{"formula": "AgZn2InTe4", "sg": "I-4", "case": "light: sun, lifetime: 1, gap: HSE06, bands: semilocal", "xc": "a photovoltaic cell's simulation (drift-diffusion, with HSE06's gap and AMSET on r²SCAN's bands)", "solar-to-electric conversion efficiency [%]": 15.4, "Voc (solar illumination) [V]": 0.54, "short-circuit current density J_sc normalized to solar irradiance [mA/W]": 394, "fill factor under solar illumination [%]": 73}